Ge(110), with one F on each top Ge atom, etch step (*Ge)(*GeF)2GeF + HF(g) → (*GeF)2GeF2 + *GeH (HF breaking the Ge-Ge back bond), 1.36 nm² cell
functional: r²SCAN+rVV10
Ge-F distance at the transition state (a bond that the reaction forms): 2.16 Å
Ge-H distance at the transition state (a bond that the reaction forms): 2.44 Å
scissile F–H bond length in the transition structure: 0.96 Å
TS bond distance of the Ge–Ge bond cleaved in the reaction: 4.00 Å

sapphire (aluminum oxide), zirconium–magnesium defect pair (ZrAl–MgAl), in its lowest form at each charge
functional: HSE06
remark: the supercell may bias an open shell's anisotropy; not checked against measurements
minimum principal component of the elastic dipole tensor, charge state +1, Fermi level at the valence band maximum (positive for expansion): 22.8 eV
intermediate principal component of the defect elastic dipole in charge state +1, Fermi energy at the valence-band maximum, positive for a defect that expands the host: 24.5 eV
most positive principal value of the elastic dipole tensor for charge state +1, Fermi level pinned at the VBM (positive for an expansive defect): 27.2 eV

zinc-blende Si0.5Ge0.5, vacancy–boron defect pair (VSi–BSi), an ordered alloy, net spin 2 μB at charge -1 and 1 μB at charge -2
functional: HISS
remark: the spin is unsure; the pair isn't bound at some charges; this method missed its lab check
(−1/−2) double acceptor level above the valence band: 1.11 eV
(−1/−2) double acceptor level below the conduction band: 0.24 eV

W replacing Si at the coincidence-lattice interface between Ru(0001) and Si-terminated CoSi2(111), one solute atom per 0.86 nm², matched at 7:13 surface cells, rotated by 5.2°, Ru strained by 2% and 2%
functional: RPBE
remark: the same calculation in r2SCAN missed its lab check; an idealized interface, with no sites tried inside the Ru; the conductor would break within itself first
Rice-Wang change in work of separation per solute atom, solute on the Ru fracture surface (negative if embrittling): 2.34 eV

Zn(C2H5)2(ads) → Zn(C2H5)(ads) + C2H5(ads) on Cp-precovered Mo(110) (2.3 (Cp) per nm²), 1.75 nm² cell
functional: harmonic transition-state theory on RPBE//rev-vdW-DF2
remark: no saddle was found on the path; may be too fast, as any rise to the separated fragments isn't counted; the reactant is unbound in this method, so this means little
log10(kf/s⁻¹) at 200 °C: 11.8
log10(kf/s⁻¹) at 300 °C: 12.1
log10(kf/s⁻¹) at 400 °C: 12.4

TiCpCl2 adsorbed on Si/Ti-terminated Ti5Si3(0001)
functional: RPBE//rev-vdW-DF2
remark: the same calculation in rev-vdW-DF2 missed its lab check; the program warned about an electronic state; an adsorbate's ring lies on the surface, and has nearly left its metal
energy of formation from Ti(s), CH4(g), HCl(g) and H2(g): 1.52 eV

As-for-Si substitution near the Si4O5N2/Si(001) interface, 1.6 Å into the amorphous Si4O5N2 from interface 2, at a site bonded to 1 N + 3 O
functional: r2SCAN
remark: one site in one model; includes a wider rearrangement of the stack; not converged with the cell's size; the same calculation in HSE06 missed its lab check
effective correlation energy U for defect charge q = 0: 0.46 eV

amorphous HfO2 surface at a coverage of 6.7 OH per nm², C atom (bonded to 3 H and Al) of intact adsorbed AlMeCl2, coverage 0.84 per nm²
functional: PBEsol ΔSCF on r²SCAN+rVV10 geometries
remark: not checked against measurements; one small patch, and a learned potential made the glass; partly dissociated, with a bond stretched by over 18%
core-level C 1s binding-energy shift (relative to C bonded to 3 H and Al in gaseous AlMeCl2): -2.85 eV